{"formula": "permingeatite (Cu3SbSe4)", "case": "Mo incorporated on the Cu sublattice (Mo_{Cu}) (site 1 of 2), x_Mo = 16.7%", "xc": "WC", "electronic DOS in a window of about ±0.4 eV centered on the Fermi energy [states/eV per atom]": 0.340, "spin polarisation in the vicinity of the Fermi level [%]": 11.30, "M_tot per cell [Bohr magnetons]": 0.766, "largest on-site spin moment [Bohr magnetons]": 0.564}